Computed values

Task: estimate the r²SCAN result for cadmium manganese zirconium oxide (CdMn2ZrO6) (space group R3).
Answer: conduction-band effective mass 1.67 m_e

Q: What does LDA give for magnesium yttrium scandium arsenide (MgY2ScAs) (space group P4/mmm) (remark: without LO-TO splitting)?
A: The ω_max(Γ) is 392 cm⁻¹.

Q: What does vdW-DF3-opt2 give for D022 TaAl3?
A: The electronic DOS in a window of about ±0.2 eV centered on the Fermi energy is 0.169 states/eV per atom and the average vF is 3.227 10⁵ m/s.

Task: estimate the PET-OMat-S (machine-learned potential) result for In3BSbAs3 (space group R3m).
Answer: ΔHf 0.02 eV per atom